DFT results

r2SCAN+rVV10 predicts that the etch step (*O)SiF3 + HF(g) + HF(g) → *OH + HF(g) + SiF4(g) (HF breaking the last Si-O back bond, with a second HF as the proton's relay; once the site has reacted with 1 HF) on amorphous SiO2 with an OH coverage of 4.1 nm⁻² (site with one Si atom initially bonded to three F (1.56, 1.57, 1.57 Å) and one O (1.59 Å), 1.45 nm² surface cell) (remark: this method missed its lab check on barriers; one patch of a glass that a learned potential made; one site of one small amorphous model; the surface is metastable, as it has a lower form) has an activation energy from the adsorbed state of 1.29 eV, an energy of the transition state relative to the isolated reactants of -0.04 eV and a reverse activation barrier relative to the adsorbed products of 1.11 eV.

HSE06 ΔSCF on r2SCAN+rVV10 geometries predicts that a surface Zr atom (bonded to 6 O, and to O of the adsorbate; 1.6 Å below the adsorbate-free surface's top heavy atom) beside intact adsorbed Mo(CO)6 on surface-hydroxylated m-ZrO2(-111) (4.5 OH_br/nm²) (adsorbate coverage of 0.75 per nm²) (remark: its lab check passed, but had no case like this; its calibration, in a metal, may not carry over; less sure for a transition metal in a compound) has a Zr 3d5/2 binding energy (referenced to the vacuum level of the adsorbate-free surface, calibrated to one measured line) of 185.92 eV.

PBE0-D3(BJ) predicts that the gas-phase reaction AlCl3(OH2) → AlCl3 + H2O (remark: this method missed its lab check) has a bond dissociation enthalpy at 298 K of 110.1 kJ/mol and an entropy of reaction at 298 K and 1 bar of 127 J/(mol K).

HSE06-D3//r2SCAN+rVV10 gives SiI4 adsorbed on bare Ge(100), with buckled dimers (p(2×2)) (coverage 0.78 per nm², intact) (remark: the same calculation in r2SCAN+rVV10 missed its lab check; partly dissociated, with a bond stretched by over 18%; at best metastable, as a reacted form is lower in r2SCAN+rVV10) an adsorption energy (negative if bound) of -2.21 eV.

rev-vdW-DF2 predicts that hydrogen transfer from adsorbed SiH2I to the Si-terminated (10-11) surface of hexagonal MoSi2 to form adsorbed SiHI (remark: this method missed its lab check; the surface itself rearranges; no saddle, as the path falls straight to the products) has a barrier along the proposed path, relative to the adsorbed reactant of 0.04 eV.

harmonic transition-state theory on RPBE//rev-vdW-DF2 predicts that the dissociation of adsorbed Ta(CO)3 into adsorbed Ta(CO)2 and CO on the Si-terminated TaSi2(10-12) surface has a 200 °C forward rate constant, log10(k/s⁻¹) of 7.5, a 300 °C forward rate constant, log10(k/s⁻¹) of 8.3, a 400 °C forward rate constant, log10(k/s⁻¹) of 8.9 and a 300 °C reverse rate constant per site at unit coverages, log10(k/s⁻¹) of 8.3.

transition-state theory on r2SCAN+rVV10 gives (1,3-cyclohexadiene)(p-cymene)ruthenium adsorbed on a full inhibitor layer of acetylacetone (enol) (bound by Hacac → C5H7O2* + ½ H2; 2.5 per nm²), less one molecule per cell, on bare Ru(0001) surface (A = 1.57 nm² per cell) (remark: not checked against measurements; with estimated vibrations) an activation energy of non-dissociative desorption at 250 °C (Arrhenius) of 0.94 eV, a log10(A_des / s⁻¹) for molecular desorption at 250 °C of 18.9, a 150 °C rate constant for desorption as the intact molecule, as log10(k/s⁻¹) of 7.7, a 250 °C rate constant for desorption as the intact molecule, as log10(k/s⁻¹) of 9.9 and a 350 °C rate constant for desorption as the intact molecule, as log10(k/s⁻¹) of 11.3.

CCSD(T)//PBE0-D3(BJ) predicts that the gas-phase reaction Zr(NCO)(NMe2)3 → Zr(NMe2)3 + NCO (remark: not checked against measurements) has a bond dissociation enthalpy at 298 K of 526.7 kJ/mol.

PBE0-D3(BJ) gives gaseous Sr(guan)2 (guan: N,N'-diisopropyl-2-dimethylamidoguanidinato) a shortest centre–ligand Sr–N bond length of 2.475 Å, a largest Sr-N separation between central Sr and a ligand N of 2.501 Å, a central Sr atomic charge from intrinsic atomic orbitals of 1.79 e and a Bader charge of the central Sr atom of 1.62 e.

r2SCAN with a full core hole gives an O atom (neighbours Zn at 1.96 Å (which has 4 O), Zn at 1.99 Å (5 O), Zn at 2.07 Å (4 O), In at 2.18 Å (5 O)) in In-Ga-Zn oxide (amorphous, 5:1:6 metal atomic ratio) (quenched sample no. 4, free of defects, convolved with a 1 eV broadening function, energies calibrated on the observed peak of ZnO) (remark: such values missed their lab check; a learned potential made the glass) an O K-edge absorption onset at a cross section of 0.25 Mb of 531.79 eV, a center of gravity of the O K-edge absorption from 528 to 548 eV of 538.73 eV, a location of the 1st of 4 maxima in the O K-edge absorption cross-section of 533.2 eV, an O K-edge XAS peak position (peak 2 of 4) of 534.8 eV, an energy of the 3rd of 4 peaks in the O K-edge XAS spectrum of 541.3 eV and a position of the 4th of 4 absorption peaks at the O K edge of 546.2 eV.

scalar-relativistic r2SCAN predicts that an isolated pair of neutral Se and Pt atoms (lowest electronic state found, relative to the separate atoms) (remark: not checked against measurements) has an interaction potential at an internuclear distance of 0.8 Å of 553.5 eV, an interaction potential at an internuclear distance of 0.9 Å of 340.7 eV and an interaction potential at an internuclear distance of 1 Å of 211.2 eV.

HSE06 on r2SCAN geometries gives an O atom (bonded to 3 Ga; to 3 Ga and 1 Zn without the defect; 3.75 Å from the defect) at interstitial H (charge -1; as H on metal; nearest metals In at 1.9 Å, In at 1.9 Å, Ga at 3.2 Å, Ga at 3.2 Å and Zn at 3.3 Å) in low-density amorphous InGaZnO4 (4.75 g/cm³) (remark: such values missed their lab check; a learned potential made the glass; usually not the lowest form at this charge; includes a lasting rearrangement of the glass) an oxygen-17 quadrupolar coupling C_Q of 5.55 MHz.

HSE predicts that the Al–H complex (Al_{Hf}–H_{i}) in monoclinic hafnium(IV) oxide (total magnetic moment 1 μB for q = +1 and 0 μB for q = 0) (remark: the same atoms are lower as another defect; such values missed their lab check) has a ħω_eff, charge state q = +1, along the +1/0 configuration coordinate of 28 meV, a ΔE_rel at q = 0, initial geometry q = +1 of 1.26 eV, a Huang-Rhys parameter for charge state 0, from the relaxed geometry of charge state +1 of 35, a ħω_eff, charge state q = 0, along the +1/0 configuration coordinate of 32 meV and an emission FWHM at 0 K for electron capture in charge state +1 of 0.55 eV.

PW6B95-D3(BJ)//ωB97X-D3(BJ) gives the initial complex formed between IrCl(CO)3 and N2H4 in the gas phase before protolytic cleavage to Ir(NH2NH)(CO)3 and HCl (in the singlet electronic state) (remark: not checked against measurements) a ΔH_298 with respect to the isolated reactants of -22.5 kJ/mol.

a mean-field microkinetic model on optB88-vdW//rev-vdW-DF2 (worse than guessing on published processes) gives thermal-mode ALD Mo on Mo(321) (precursor: MoO2I2, co-reactant: NH3) (doses: 10 Pa for 2 s then 100 Pa for 10 s, with 5 s purges) (remark: this model missed its lab check; every site acts as a step edge in the model; saturation is unsure, as dense layers rebuild the surface; no growth of Mo, with solid MoN favoured; that may be false, as this functional puts deposition too far uphill; not yet steady) a net growth per cycle (GPC) of Mo at 200 °C of 0.014 atoms/nm².

CCSD(T)-corrected RPA+rSE//r2SCAN+rVV10 gives HfCl4 on F-terminated Si(111), all top-layer Si dangling bonds capped by F (0.87 intact molecules per nm²) (remark: not checked against measurements; an idealized termination; at best metastable, as a reacted form is lower in r2SCAN+rVV10) an adsorption energy (negative if bound) of -0.34 eV.

a mean-field microkinetic model on r2SCAN+rVV10//rev-vdW-DF2 (worse than guessing on published processes) gives thermal atomic layer deposition of iridium on Ir(111) with Ir(EtCp)(CO)₂ as precursor, CH3CH2I as first co-reactant and H2 as second co-reactant (doses: 10 Pa for 2 s then 100 Pa for 10 s then 100 Pa for 10 s, with 5 s purges) (remark: this model missed its lab check; the precursor already loosens a ligand as it lands; the model has no sink for the precursor's carbon, so any that stays limits growth; no growth of Ir; that may be false, as this functional puts deposition too far uphill; not yet steady) a net growth per cycle (GPC) of Ir at 100 °C of 0.0068 atoms/nm².

CCSD(T)//PBE0-D3(BJ) predicts that the gas-phase reaction RhCp(CO)(OH2) → RhCp(OH2) + CO (remark: not checked against measurements) has a bond dissociation enthalpy at 298 K of 212.0 kJ/mol.

GGA-PBEsol predicts that anatase TiO2 with 3 Sc_Ti + 1 Sc_i per 16 f.u. (relaxed to zero stress, lowest-energy configuration sampled, SG P1, axes as in ideal anatase, a ≤ b) (remark: not checked against measurements; includes local shifts around the defects) has an avg. Ti polar shift ∥ a of 0.010 Å, an average polar shift of Ti in the b direction of 0.017 Å and an avg. Ti polar shift ∥ c of 0.004 Å.

r²SCAN gives the exchange of a solute Hf atom with a neighboring Cu vacancy in copper (Fm-3m) (jump vector (0, 0.5, 0.5) in fractional coordinates, jump length 2.53 Å) (remark: not checked against measurements; may depend on the cell's size) a migration barrier of 0.25 eV.

r2SCAN ΔSCF gives Mo on Si's site in 4H-SiC (P63mc) (4H polytype, charge +2, on the Si site with 4 C at 1.89 to 1.90 Å, atom: C with 3 Si at 1.93 to 1.94 Å and 1 Mo at 1.94 Å, 1.9 Å from the defect) (remark: such values missed their lab check) a C 1s core-level shift relative to the same site in the perfect crystal of 1.27 eV, a ΔE_B(C 1s) relative to the perfect-crystal C site average of 1.25 eV, an initial-state contribution to the C 1s core-level shift relative to the same site in the perfect crystal of 1.68 eV and a final-state contribution to the C 1s core-level shift relative to the same site in the perfect crystal of -0.41 eV.

r²SCAN predicts that an O atom (neighbours Ga at 1.87 Å (which has 3 O), Ga at 1.97 Å (5 O), Zn at 2.06 Å (4 O), Zn at 2.35 Å (4 O); 2.5 Å from the defect) at an O vacancy (charge +1; the missing O was bonded to 2 Ga and 1 Zn; nearest metals Ga at 1.6 Å, Zn at 2.2 Å, Ga at 2.7 Å, Zn at 2.9 Å and Ga at 3.4 Å) in In-Ga-Zn oxide (amorphous, 2:1:2 metal atomic ratio) (remark: not checked against measurements; a learned potential made the glass; this form is never the stable one in HSE06) has an oxygen-17 isotropic hyperfine coupling (HFC) of -45.7 MHz, a principal ¹⁷O hyperfine coupling constant of smallest magnitude of -36.5 MHz, a principal value of A(¹⁷O) with the second-largest magnitude of -36.8 MHz and a ¹⁷O hyperfine tensor eigenvalue of greatest magnitude of -63.7 MHz.

HSE gives Ir on Pt's site beside a vacancy of Se in free-standing monolayer 1T-PtSe2 (remark: depends on the cell's size; not checked against measurements) an association energy (> 0 is attractive) for neutral pair from neutral constituents of 0.48 eV.

scalar-relativistic MP2 gives an isolated pair of neutral Zn and Xe atoms (lowest electronic state found, head-on collision, by centre-of-mass energy) (remark: not checked against measurements) a distance of closest approach at 1 eV of 2.584 Å, a distance of closest approach at 3 eV of 2.169 Å, a distance of closest approach at 10 eV of 1.763 Å, a distance of closest approach at 30 eV of 1.444 Å, a distance of closest approach at 100 eV of 1.133 Å and a distance of closest approach at 300 eV of 0.891 Å.

rev-vdW-DF2 on r2SCAN+rVV10 geometries gives one H2 molecule on free-standing monolayer h-BN with a single B vacancy (in the van der Waals well) (remark: the molecule can also react with the sheet) a total magnetic moment of 1 Bohr magnetons, a size of the largest atomic moment that opposes the main one (in its PAW sphere) of 0.38 μB and a size of the largest atomic moment (in its PAW sphere) of 0.52 μB.

binary-encounter-Bethe (BEB) theory on Hartree-Fock orbitals with an ωB97M-V threshold predicts that gaseous MoCp2(OMe) (name: bis(cyclopentadienyl)(methoxo)molybdenum) (remark: not checked against measurements; Hartree-Fock's electronic state may differ from DFT's) has an ionization rate constant K_iz for Maxwellian electrons at T_e = 2 eV of 1.7e-15 m³/s, an ionization rate constant K_iz for Maxwellian electrons at T_e = 3 eV of 9.7e-15 m³/s, an ionization rate constant K_iz for Maxwellian electrons at T_e = 5 eV of 4.9e-14 m³/s and an ionization rate constant K_iz for Maxwellian electrons at T_e = 10 eV of 2.3e-13 m³/s.

r2SCAN+rVV10 gives H2 adsorbed on a full inhibitor layer of (dimethylamino)trimethylsilane (bound by SiMe3(NMe2) → SiC5H14N* + ½ H2; 1.8 per nm²) on bare Pt(111) (1.67 nm² cell) a d_min(H_mol–H_surf) of 2.23 Å and a net molecular charge in the adsorbed state (Bader partitioning) of -0.01 e.

r²SCAN predicts that bcc molybdenum with its (100) face coated by a thin layer of melt-quenched TiN (layer loading 44 atoms per square nanometre, mean of 2 model structures, 159 Å² cell in plane) (remark: a learned potential made the layer; the bare face reconstructs in this cell) has a d_Mo-N (mean, added atom–substrate bonds) of 2.17 Å and a d_Mo-Ti (mean, added atom–substrate bonds) of 3.00 Å.

r²SCAN predicts that a single F-for-O substitution in an amorphous oxide with cation composition In:Ga:Zn = 1:2:1 (site bonds in the undoped host: Ga–O 1.85 Å, Zn–O 1.94 Å, In–O 2.27 Å, E_F = E_VBM + E_g, atomic references ½F2 and ½O2) (remark: a learned potential made the glass; not checked against measurements; one site in one model; in a larger cell the conduction band may take its electrons) has an energy required to form the defect in charge state -1 of 0.55 eV.

LAK on r2SCAN geometries gives an In atom (with a share of the trapped electrons; neighbours O at 2.17, 2.18, 2.18 and 2.28 Å; nearest metal Zn at 2.86 Å; 1.93 Å from the defect) at an O vacancy (charge 0; the missing O was bonded to 2 In and 2 Zn; nearest metals Zn at 1.6 Å, Zn at 1.8 Å, In at 1.9 Å, In at 2.8 Å and Zn at 2.9 Å) in a-InZnO (In:Zn = 1:3) (remark: such values missed their lab check, which had only other elements; a learned potential made the glass) a QCC C_Q for In-115 of -117 MHz and a quadrupolar asymmetry of 0.78.

HSE gives an O vacancy near the interface of SiO2 on the polar faces of 4H-SiC (5.2 Å into the amorphous SiO2 from interface 1, the Si face, (0001), of 4H-SiC against SiO2, total charge 0, reaction: Si-Si + H2 → Si-H + H-Si) (remark: one path at one site in one model; not checked against measurements) a forward activation energy of 2.02 eV, an E_TS − E_FS of 3.35 eV and a reaction energy, ΔE of -1.33 eV.

PBE0-D3(BJ)/SMD//B3LYP-D4 predicts that the aq. reaction forming Si(NH2)4 plus SiH3(NHSiH3) from NH3 plus Si(NH2)3(N(SiH3)2) (un-ionized molecules at 1 M in pure water, without explicit solvation) (remark: checked against only a few measurements) has a Δ_rG(25 °C) of 12.9 kJ/mol.